First-principles data

| formula | symmetry | theory | bulk modulus [GPa] |
|---|---|---|---|
| Lu2Cr3O12 | Fddd | r²SCAN | 79 |
| holmium osmium germanide (Ho₅Os₄Ge₁₀) | No. 127 | r²SCAN | 129 |
| hafnium gold carbide (Hf₂AuC) | No. 63 | r²SCAN | 181 |
| Sc₂Rh₃Al₉ intermetallic | No. 15 | r²SCAN | 133 |
| MnNi₂Ga₄ intermetallic | No. 166 | r²SCAN | 128 |
| cesium titanium iridium antimonide (CsTi₂Ir₈Sb₂) | No. 123 | r²SCAN | 96 |
| TlLu₇Ge₄O₂₀ | No. 1 | r²SCAN | 100 |
| AlB2-type gadolinium diboride | - | r²SCAN | 150 |
| IrPd₂BiSbTe | No. 62 | GGA-PBEsol | 125 |
| copper(II) iodate | No. 4 | r2SCAN+U | 37 |
| SrGa2Te4 | P4/nbm | r2SCAN+rVV10 | 29 |
| lutetium scandium oxide (LuSc₃O₆) | No. 146 | r²SCAN | 181 |